DFT results

Compound  System  Method  Remark  Result
Hf(MeCp)2Me(OMe) adsorbed on Si(100)-(2×1), with one Cl on each dimer atom  coverage 0.42 per nm², intact  ωB97M-V//r²SCAN+rVV10  not checked against measurements; at best metastable, as a reacted form is lower in r2SCAN+rVV10  adsorption energy, defined as E(adsorbate/surface) − E(surface) − E(free adsorbate) -0.68 eV
N₂H₄ on the siloxane-terminated α-quartz SiO₂(0001) surface  coverage 0.70 per nm², intact  ωB97M-V//r²SCAN+rVV10  not checked against measurements  adsorption energy, defined as E(adsorbate/surface) − E(surface) − E(free adsorbate) -0.36 eV
AlH3(NMe3) adsorbed on bare Ir(111)  coverage 0.98 per nm², intact  rev-vdW-DF2  the same calculation in r2SCAN+rVV10 missed its lab check; at best metastable, as a reacted form is lower in r2SCAN+rVV10  adsorption energy, defined as E(adsorbate/surface) − E(surface) − E(free adsorbate) -0.36 eV
HF on the Ti-ended clean TiN(111) slab  coverage 1.08 per nm², intact  r²SCAN+rVV10  this method missed its lab check; the slab's magnetism is unchecked; the slab's magnetism is probably much exaggerated; at best metastable, as a reacted form is lower in r2SCAN+rVV10  adsorption energy, defined as E(adsorbate/surface) − E(surface) − E(free adsorbate) -0.56 eV
SiMe3Cl adsorbed on amorphous Al2O3 with 7.2 OH per nm²  coverage 0.90 per nm², intact  RPA@PBEsol//r²SCAN+rVV10  not checked against measurements; one small patch, and a learned potential made the glass; the surface is metastable, as it has a lower form; at best metastable, as a reacted form is lower in r2SCAN+rVV10  adsorption energy, defined as E(adsorbate/surface) − E(surface) − E(free adsorbate) -0.45 eV
H₂_ad on the Si termination of tetragonal MoSi₂(112) already bearing O adatoms at an areal density of 14.5 nm⁻²  1.24 nm² cell  r²SCAN+rVV10//rev-vdW-DF2  the same calculation in rev-vdW-DF2 missed its lab check on clean surfaces; the surface itself rearranges; the layer has a lower arrangement that the search missed; may include a further rebuilding of the surface  energy of adsorption (negative = exothermic) -0.10 eV; change in adsorption energy relative to the clean surface (positive = weaker binding) -0.04 eV
surface-bound SiI₄ on silicon-terminated NiSi₂(111)  -  r²SCAN+rVV10//rev-vdW-DF2  the same calculation in rev-vdW-DF2 missed its lab check; an adsorbate has partly split  energy of adsorption (negative = exothermic) -0.74 eV; energy of formation from HI(g), SiH₄(g) and H₂(g) -3.49 eV
adsorbed PH₃ on the Si₀.₅Ge₀.₅(100)-2×1 surface with singly H-terminated dimers (one H per dimer atom)  coverage 0.82 per nm², intact  r²SCAN+rVV10  not checked against measurements; one random arrangement of the alloy  adsorption energy, defined as E(adsorbate/surface) − E(surface) − E(free adsorbate) -0.23 eV
Mo(111) with adsorbed N₂H₄  -  r²SCAN+rVV10//rev-vdW-DF2  the same calculation in rev-vdW-DF2 missed its lab check  energy of adsorption (negative = exothermic) -1.61 eV; formation energy referenced to gas-phase NH₃ and H₂ 0.44 eV
SiH₃F on Ni-terminated delta-Ni₂Si(100) (axes b < a < c)  -  RPBE//rev-vdW-DF2  the same calculation in rev-vdW-DF2 missed its lab check  energy of adsorption (negative = exothermic) -1.19 eV; energy of formation from HF(g), SiH₄(g) and H₂(g) -2.16 eV
atomic Br adsorbed on Si-terminated C54-TiSi2(111)  -  optB88-vdW//rev-vdW-DF2  the same calculation in rev-vdW-DF2 missed its lab check  energy of adsorption (negative = exothermic) -2.84 eV; formation energy referenced to gas-phase HBr and H₂ -1.22 eV
tBuCOOH adsorbed on bare RuO2(110)  coverage 0.85 per nm², intact  r²SCAN+rVV10  this method missed its lab check; the slab's magnetism is unchecked; the slab's magnetism is probably much exaggerated; at best metastable, as a reacted form is lower in r2SCAN+rVV10  adsorption energy, defined as E(adsorbate/surface) − E(surface) − E(free adsorbate) -1.01 eV
Al(CH3)3 adsorbed on Al/Sc-terminated Al3Sc(111) precovered with 16.4 Al per nm²  1.16 nm² cell  rev-vdW-DF2  this method missed its lab check on clean surfaces; the surface itself rearranges; an adsorbed state may be short-lived  energy of adsorption (negative = exothermic) -1.15 eV; change in adsorption energy relative to the clean surface (positive = weaker binding) -0.07 eV
atomic O adsorbed on β-Si3N4(0001) with 6.0 F and 6.0 NH per nm²  coverage 0.67 per nm²  r²SCAN+rVV10  not checked against measurements; a bond of the surface opens  adsorption energy, defined as E(adsorbate/surface) − E(surface) − E(free adsorbate) -2.44 eV; binding energy relative to ½ O₂ (negative = more stable than ½ O₂) 0.39 eV
NO(ads) on bare monoclinic-phase HfO₂(1̄11)  coverage 0.76 per nm², intact  ωB97M-V//r²SCAN+rVV10  not checked against measurements  adsorption energy, defined as E(adsorbate/surface) − E(surface) − E(free adsorbate) -0.45 eV
NH2 adsorbed on fluorinated rutile SnO2(110), with 4.7 terminal F and 4.7 bridging F per nm²  coverage 0.78 per nm², intact  RPBE-D3//r²SCAN+rVV10  not checked against measurements; depends on the slab's thickness  adsorption energy, defined as E(adsorbate/surface) − E(surface) − E(free adsorbate) -0.57 eV
CO adsorbed on the clean Si-Co-Si-terminated CoSi₂(111) surface  coverage 0.91 per nm², intact  rev-vdW-DF2  not checked against measurements  adsorption energy, defined as E(adsorbate/surface) − E(surface) − E(free adsorbate) -1.74 eV
atomic N adsorbed on bare hexagonal La2O3(0001)  coverage 0.83 per nm²  rev-vdW-DF2//r²SCAN+rVV10  not checked against measurements; a bond of the surface opens  adsorption energy, defined as E(adsorbate/surface) − E(surface) − E(free adsorbate) -2.31 eV; binding energy relative to ½ N₂ (negative = more stable than ½ N₂) 2.85 eV
AlH₃(N(CH₃)₃) adsorbed on the W(110) surface  -  r²SCAN+rVV10//rev-vdW-DF2  the same calculation in rev-vdW-DF2 missed its lab check  energy of adsorption (negative = exothermic) -4.42 eV; reaction energy to form it from solid aluminum and gaseous CH₄, NH₃ and H₂ -1.49 eV
HCN on a NiSi(010) surface terminated by both Ni and Si atoms (indexed with b < a < c)  -  optB88-vdW//rev-vdW-DF2  the same calculation in rev-vdW-DF2 missed its lab check  energy of adsorption (negative = exothermic) -1.76 eV; energy of formation from CH₄(g), NH₃(g) and H₂(g) 1.34 eV
NH3 adsorbed on Ge(100)-(2×1), with one H on each dimer atom  coverage 0.78 per nm², intact  RPBE-D3//r²SCAN+rVV10  not checked against measurements  adsorption energy, defined as E(adsorbate/surface) − E(surface) − E(free adsorbate) -0.24 eV
SiH4 adsorbed on 4H-SiC(0001), with one OH on each top Si atom  coverage 1.02 per nm², intact  CCSD(T)-corrected RPA+rSE//r²SCAN+rVV10  not checked against measurements; an idealized termination  adsorption energy, defined as E(adsorbate/surface) − E(surface) − E(free adsorbate) -0.18 eV
AlMe3 adsorbed on a free monolayer of MoS2  coverage 0.72 per nm², intact  r²SCAN+rVV10  not checked against measurements; counts from the monomer, though the vapour can be largely dimers  adsorption energy, defined as E(adsorbate/surface) − E(surface) − E(free adsorbate) -0.54 eV
SiH4 adsorbed on Sc/Si-terminated ScSi(010) (axes c < a < b)  -  optB88-vdW//rev-vdW-DF2  the same calculation in rev-vdW-DF2 missed its lab check  energy of adsorption (negative = exothermic) -1.11 eV